DFT results

single gas-phase pair of neutral Rb and Te atoms, lowest electronic state found, head-on collision, by centre-of-mass energy by scalar-relativistic Hartree-Fock (remark: not checked against measurements) -> turning-point distance for a collision energy of 1000 eV 0.697 angstrom, turning-point distance for a collision energy of 3000 eV 0.4881 angstrom
single gas-phase pair of neutral Ga and Te atoms, lowest electronic state found, head-on collision, by centre-of-mass energy by scalar-relativistic Hartree-Fock (remark: not checked against measurements) -> turning-point distance for a collision energy of 1000 eV 0.650 angstrom, turning-point distance for a collision energy of 3000 eV 0.4628 angstrom
an isolated pair of neutral Si and Te atoms, lowest electronic state found, head-on collision, by centre-of-mass energy by scalar-relativistic ωB97M-V (remark: not checked against measurements) -> turning-point distance for a collision energy of 1000 eV 0.558 angstrom, turning-point distance for a collision energy of 3000 eV 0.3751 angstrom
single gas-phase pair of neutral Cu and Ru atoms, lowest electronic state found, head-on collision, by centre-of-mass energy by scalar-relativistic CCSD(T) (remark: not checked against measurements; less sure, as one determinant describes the pair poorly) -> turning-point distance for a collision energy of 10 eV 1.521 angstrom, turning-point distance for a collision energy of 30 eV 1.293 angstrom, turning-point distance for a collision energy of 100 eV 1.042 angstrom
single gas-phase pair of neutral Li and Cs atoms, lowest electronic state found, head-on collision, by centre-of-mass energy by scalar-relativistic r2SCAN (remark: not checked against measurements) -> turning-point distance for a collision energy of 1 eV 2.358 angstrom, turning-point distance for a collision energy of 3 eV 1.908 angstrom, turning-point distance for a collision energy of 10 eV 1.495 angstrom, turning-point distance for a collision energy of 30 eV 1.149 angstrom, turning-point distance for a collision energy of 100 eV 0.801 angstrom, turning-point distance for a collision energy of 300 eV 0.558 angstrom
single gas-phase pair of neutral Si and Ni atoms, lowest electronic state found, head-on collision, by centre-of-mass energy by scalar-relativistic r2SCAN (remark: not checked against measurements) -> turning-point distance for a collision energy of 1 eV 1.525 angstrom, turning-point distance for a collision energy of 3 eV 1.455 angstrom, turning-point distance for a collision energy of 10 eV 1.304 angstrom, turning-point distance for a collision energy of 30 eV 1.103 angstrom, turning-point distance for a collision energy of 100 eV 0.873 angstrom, turning-point distance for a collision energy of 300 eV 0.674 angstrom
single gas-phase pair of neutral Ga and Au atoms, lowest electronic state found, head-on collision, by centre-of-mass energy by scalar-relativistic MP2 (remark: not checked against measurements) -> turning-point distance for a collision energy of 1 eV 1.794 angstrom, turning-point distance for a collision energy of 3 eV 1.726 angstrom, turning-point distance for a collision energy of 10 eV 1.583 angstrom, turning-point distance for a collision energy of 30 eV 1.391 angstrom, turning-point distance for a collision energy of 100 eV 1.146 angstrom, turning-point distance for a collision energy of 300 eV 0.909 angstrom
an isolated pair of neutral Ni atoms, lowest electronic state found, head-on collision, by centre-of-mass energy by scalar-relativistic LDA (remark: not checked against measurements) -> turning-point distance for a collision energy of 1 eV 1.513 angstrom, turning-point distance for a collision energy of 3 eV 1.454 angstrom, turning-point distance for a collision energy of 10 eV 1.327 angstrom, turning-point distance for a collision energy of 30 eV 1.156 angstrom, turning-point distance for a collision energy of 100 eV 0.940 angstrom, turning-point distance for a collision energy of 300 eV 0.730 angstrom
an isolated pair of neutral Cd and In atoms, lowest electronic state found, head-on collision, by centre-of-mass energy by scalar-relativistic LDA (remark: not checked against measurements) -> turning-point distance for a collision energy of 1 eV 2.178 angstrom, turning-point distance for a collision energy of 3 eV 2.008 angstrom, turning-point distance for a collision energy of 10 eV 1.759 angstrom, turning-point distance for a collision energy of 30 eV 1.509 angstrom, turning-point distance for a collision energy of 100 eV 1.230 angstrom, turning-point distance for a collision energy of 300 eV 0.972 angstrom
single gas-phase pair of neutral Co and Pt atoms, lowest electronic state found, head-on collision, by centre-of-mass energy by scalar-relativistic CCSD(T) (remark: not checked against measurements; lacks spin-orbit coupling, which matters here; less sure, as one determinant describes the pair poorly) -> turning-point distance for a collision energy of 1 eV 1.763 angstrom, turning-point distance for a collision energy of 3 eV 1.682 angstrom, turning-point distance for a collision energy of 10 eV 1.527 angstrom
single gas-phase pair of neutral Co and Ir atoms, lowest electronic state found, head-on collision, by centre-of-mass energy by scalar-relativistic ωB97M-V (remark: not checked against measurements) -> turning-point distance for a collision energy of 300 eV 0.857 angstrom, turning-point distance for a collision energy of 1000 eV 0.648 angstrom, turning-point distance for a collision energy of 3000 eV 0.4733 angstrom
single gas-phase pair of neutral S and La atoms, lowest electronic state found, head-on collision, by centre-of-mass energy by scalar-relativistic Hartree-Fock (remark: not checked against measurements) -> turning-point distance for a collision energy of 1 eV 1.884 angstrom, turning-point distance for a collision energy of 3 eV 1.814 angstrom, turning-point distance for a collision energy of 10 eV 1.655 angstrom, turning-point distance for a collision energy of 30 eV 1.435 angstrom, turning-point distance for a collision energy of 100 eV 1.139 angstrom, turning-point distance for a collision energy of 300 eV 0.847 angstrom
an isolated pair of neutral Li and Ba atoms, lowest electronic state found, head-on collision, by centre-of-mass energy by scalar-relativistic PBE0 (remark: not checked against measurements) -> turning-point distance for a collision energy of 1000 eV 0.3453 angstrom, turning-point distance for a collision energy of 3000 eV 0.2105 angstrom
single gas-phase pair of neutral Tc and Te atoms, lowest electronic state found, head-on collision, by centre-of-mass energy by scalar-relativistic PBE0 (remark: not checked against measurements) -> turning-point distance for a collision energy of 1 eV 1.946 angstrom, turning-point distance for a collision energy of 3 eV 1.877 angstrom, turning-point distance for a collision energy of 10 eV 1.722 angstrom, turning-point distance for a collision energy of 30 eV 1.509 angstrom, turning-point distance for a collision energy of 100 eV 1.228 angstrom, turning-point distance for a collision energy of 300 eV 0.964 angstrom
single gas-phase pair of neutral Co and Ru atoms, lowest electronic state found, head-on collision, by centre-of-mass energy by scalar-relativistic PBE0 (remark: not checked against measurements) -> turning-point distance for a collision energy of 1 eV 1.698 angstrom, turning-point distance for a collision energy of 3 eV 1.609 angstrom, turning-point distance for a collision energy of 10 eV 1.428 angstrom, turning-point distance for a collision energy of 30 eV 1.234 angstrom, turning-point distance for a collision energy of 100 eV 1.009 angstrom, turning-point distance for a collision energy of 300 eV 0.802 angstrom
isolated system of two neutral scandium atoms, lowest electronic state found, head-on collision, by centre-of-mass energy by scalar-relativistic CCSD(T) (remark: not checked against measurements) -> turning-point distance for a collision energy of 1000 eV 0.4834 angstrom, turning-point distance for a collision energy of 3000 eV 0.3211 angstrom
single gas-phase pair of neutral I and Ir atoms, lowest electronic state found, head-on collision, by centre-of-mass energy by scalar-relativistic ωB97M-V (remark: not checked against measurements) -> turning-point distance for a collision energy of 300 eV 1.019 angstrom, turning-point distance for a collision energy of 1000 eV 0.764 angstrom, turning-point distance for a collision energy of 3000 eV 0.563 angstrom
single gas-phase pair of neutral Br and Kr atoms, lowest electronic state found, head-on collision, by centre-of-mass energy by scalar-relativistic r2SCAN (remark: not checked against measurements) -> turning-point distance for a collision energy of 1000 eV 0.620 angstrom, turning-point distance for a collision energy of 3000 eV 0.4349 angstrom
single gas-phase pair of neutral Nb and W atoms, lowest electronic state found, head-on collision, by centre-of-mass energy by scalar-relativistic LDA (remark: not checked against measurements) -> turning-point distance for a collision energy of 300 eV 0.932 angstrom, turning-point distance for a collision energy of 1000 eV 0.705 angstrom, turning-point distance for a collision energy of 3000 eV 0.520 angstrom
single gas-phase pair of neutral Ni and Tc atoms, lowest electronic state found, head-on collision, by centre-of-mass energy by scalar-relativistic MP2 (remark: not checked against measurements; less sure, as one determinant describes the pair poorly; far from CCSD(T), as second order isn't enough) -> turning-point distance for a collision energy of 1 eV 1.619 angstrom, turning-point distance for a collision energy of 3 eV 1.548 angstrom, turning-point distance for a collision energy of 10 eV 1.404 angstrom, turning-point distance for a collision energy of 30 eV 1.237 angstrom
single gas-phase pair of neutral Fe and Hf atoms, lowest electronic state found, head-on collision, by centre-of-mass energy by scalar-relativistic CCSD(T) (remark: not checked against measurements; lacks spin-orbit coupling, which matters here; less sure, as one determinant describes the pair poorly) -> turning-point distance for a collision energy of 1 eV 1.598 angstrom, turning-point distance for a collision energy of 3 eV 1.532 angstrom, turning-point distance for a collision energy of 30 eV 1.240 angstrom, turning-point distance for a collision energy of 100 eV 1.030 angstrom
an isolated pair of neutral Cl and Ag atoms, lowest electronic state found, head-on collision, by centre-of-mass energy by scalar-relativistic LDA (remark: not checked against measurements) -> turning-point distance for a collision energy of 1000 eV 0.565 angstrom, turning-point distance for a collision energy of 3000 eV 0.3855 angstrom
single gas-phase pair of neutral F and Hg atoms, lowest electronic state found, head-on collision, by centre-of-mass energy by scalar-relativistic r2SCAN (remark: not checked against measurements) -> turning-point distance for a collision energy of 1 eV 1.626 angstrom, turning-point distance for a collision energy of 3 eV 1.543 angstrom, turning-point distance for a collision energy of 10 eV 1.389 angstrom, turning-point distance for a collision energy of 30 eV 1.200 angstrom, turning-point distance for a collision energy of 100 eV 0.957 angstrom, turning-point distance for a collision energy of 300 eV 0.732 angstrom
single gas-phase pair of neutral Nb and Lu atoms, lowest electronic state found, head-on collision, by centre-of-mass energy by scalar-relativistic Hartree-Fock (remark: not checked against measurements) -> turning-point distance for a collision energy of 3000 eV 0.516 angstrom
single gas-phase pair of neutral Ti and Hg atoms, lowest electronic state found, head-on collision, by centre-of-mass energy by scalar-relativistic ωB97M-V (remark: not checked against measurements) -> turning-point distance for a collision energy of 1000 eV 0.646 angstrom, turning-point distance for a collision energy of 3000 eV 0.4594 angstrom
an isolated pair of neutral He and Be atoms, lowest electronic state found, head-on collision, by centre-of-mass energy by scalar-relativistic MP2 (remark: not checked against measurements) -> turning-point distance for a collision energy of 1 eV 1.727 angstrom, turning-point distance for a collision energy of 3 eV 1.146 angstrom, turning-point distance for a collision energy of 10 eV 0.791 angstrom, turning-point distance for a collision energy of 30 eV 0.564 angstrom, turning-point distance for a collision energy of 100 eV 0.3466 angstrom, turning-point distance for a collision energy of 300 eV 0.1828 angstrom
an isolated pair of neutral Al and Rh atoms, lowest electronic state found, head-on collision, by centre-of-mass energy by scalar-relativistic LDA (remark: not checked against measurements) -> turning-point distance for a collision energy of 1000 eV 0.516 angstrom, turning-point distance for a collision energy of 3000 eV 0.3474 angstrom
single gas-phase pair of neutral Mn and Zn atoms, lowest electronic state found, head-on collision, by centre-of-mass energy by scalar-relativistic CCSD(T) (remark: not checked against measurements; less sure, as one determinant describes the pair poorly) -> turning-point distance for a collision energy of 3 eV 1.944 angstrom, turning-point distance for a collision energy of 30 eV 1.268 angstrom
single gas-phase pair of neutral Sc and Cs atoms, lowest electronic state found, head-on collision, by centre-of-mass energy by scalar-relativistic LDA (remark: not checked against measurements) -> turning-point distance for a collision energy of 1 eV 2.271 angstrom, turning-point distance for a collision energy of 3 eV 2.069 angstrom, turning-point distance for a collision energy of 10 eV 1.787 angstrom, turning-point distance for a collision energy of 30 eV 1.494 angstrom, turning-point distance for a collision energy of 100 eV 1.158 angstrom, turning-point distance for a collision energy of 300 eV 0.875 angstrom
single gas-phase pair of neutral I and Ta atoms, lowest electronic state found, head-on collision, by centre-of-mass energy by scalar-relativistic PBE0 (remark: not checked against measurements; lacks spin-orbit coupling, which matters here) -> turning-point distance for a collision energy of 1 eV 2.043 angstrom, turning-point distance for a collision energy of 3 eV 1.962 angstrom, turning-point distance for a collision energy of 10 eV 1.790 angstrom, turning-point distance for a collision energy of 30 eV 1.565 angstrom, turning-point distance for a collision energy of 100 eV 1.270 angstrom, turning-point distance for a collision energy of 300 eV 1.002 angstrom
single gas-phase pair of neutral Xe and W atoms, lowest electronic state found, head-on collision, by centre-of-mass energy by scalar-relativistic MP2 (remark: not checked against measurements; lacks spin-orbit coupling, which matters here; less sure, as one determinant describes the pair poorly) -> turning-point distance for a collision energy of 3 eV 2.198 angstrom
single gas-phase pair of neutral N and Sc atoms, lowest electronic state found, head-on collision, by centre-of-mass energy by scalar-relativistic ωB97M-V (remark: not checked against measurements) -> turning-point distance for a collision energy of 3000 eV 0.209 angstrom